compound & symmetry & functional & result \\
\hline
gallium aluminum antimonide (Ga$_3$AlSb$_4$) & P-43m, No. 215 & the study of doping limits (r2SCAN+rVV10, against HSE06's band edges) & VBM-referenced Fermi energy at the hole-doping limit -0.74 eV; n-type Fermi-level pinning position below the conduction band edge -0.11 eV \\
Ca$_{11}$Te$_9$Br$_4$ & C2/m, No. 12 & the study of doping limits (r2SCAN+rVV10, against HSE06's band edges) & VBM-referenced Fermi energy at the hole-doping limit 0.48 eV; n-type Fermi-level pinning position below the conduction band edge -0.71 eV; higher of the two doping limits, each measured into the gap from its band edge 0.48 eV \\